- PbPrNa [Pnma]: r²SCAN crystallographic density Dx 6.66 g/cm³, formation energy with respect to competing phases 71 meV/atom, D(EF) 0.11 per eV per atom